DFT results

Formula & Case & Functional & Remark & Result \\
\hline
clean TiN(100) surface & reaction MoF6 → MoF5* + F* at a full inhibitor layer of acetylacetone (enol) (bound by Hacac → C5H7O2* + ½ H2; 3.4 per nm²), lateral cell area 1.78 nm², under 10 Pa of gas & transition-state theory on rev-vdW-DF2//r2SCAN+rVV10 & not checked against measurements; a product has no bond to the surface, and might desorb; each molecule is taken to wait as the bound ion; from a constrained structure, not a true saddle; its electronic state is in doubt; the top may be a constrained point on the way into the layer; with estimated vibrations & log10(k_−1/s⁻¹) for the reverse step at 400 °C -3.1 \\
Ru(0001) (clean surface) & reaction Cu(hfac)2 → C10HCuF12O4* + H* (by C-H scission; Cu(hfac)2 = bis(hexafluoroacetylacetonato)copper) at a full inhibitor layer of (dimethylamino)trimethylsilane (bound by SiMe3(NMe2) → SiC5H14N* + ½ H2; 1.9 per nm²), lateral cell area 1.57 nm², under 10 Pa of gas & transition-state theory on optB88-vdW//r2SCAN+rVV10 & not checked against measurements; an unconfirmed saddle; the inhibitors move aside, over an unknown barrier; with estimated vibrations & log10(k_−1/s⁻¹) for the reverse step at 250 °C 7.2; decadic logarithm of the reaction probability per incident molecule at 250 °C -1.1 \\
0.50 ML O/W(110) in the (2×1) phase (3-fold hollow sites) & reaction Hf(NMe2)4 → C8H23HfN4* + H* (by C-H scission, on the surface's metal atoms; Hf(NMe2)4 = tetrakis(dimethylamido)hafnium) at a full inhibitor layer of butanethiol (bound by BuSH → C4H9S* + ½ H2; 5.3 per nm²), less one molecule per cell,, lateral cell area 1.70 nm², under 10 Pa of gas & transition-state theory on r2SCAN+rVV10 & not checked against measurements; a product has no bond to the surface, and might desorb; the reference layer relaxed to a lower form; with estimated vibrations & log10(k_−1/s⁻¹) for the reverse step at 250 °C 3.7 \\
a-HfO$_{2}$ with a surface OH coverage of 6.7 per nm² & reaction O-H* + Hf(OiPr)4 → O-Hf(OiPr)3* + iPrOH (Hf(OiPr)4 = tetraisopropoxohafnium) at a full inhibitor layer of bis(dimethylamino)dimethylsilane (bound by SiMe2(NMe2)2 + H* → SiC4H12N* + C2H7N; 1.7 per nm²), less one molecule per cell,, lateral cell area 1.19 nm², under 10 Pa of gas & transition-state theory on optB88-vdW//r2SCAN+rVV10 & not checked against measurements; one patch of a glass that a learned potential made; with estimated vibrations & log10(k_−1/s⁻¹) for the reverse step at 250 °C 8.0; E$_{a}$ for desorption of the gaseous product (Arrhenius, 250 °C) 0.73 eV; log10 k in s⁻¹ for the product desorption step at 250 °C 10.3; decadic logarithm of the reaction probability per incident molecule at 250 °C 0.0 \\